First-principles data

Crystal; Space group; Functional; Bulk modulus [GPa]
Nb₁₁Os; Immm; SevenNet-0 (machine-learned potential); 190
ordered AlAs₀.₅Sb₀.₅; P3m1; GGA-PBEsol; 61